* Sr2RuN2 [I4/mmm], (001) surface: r2SCAN meta-GGA work function 1.6 eV